## vanadium germanide V$_{7}$Ge in Pm-3, no. 200
r2SCAN meta-GGA results
absorption cross section per particle volume (C$_{abs}$/V) for a small sphere immersed in water, 400 to 700 nm: 11 μm²/μm³
absorption cross section per particle volume (C$_{abs}$/V) for a small sphere immersed in water, 700 to 1350 nm: 3.5 μm²/μm³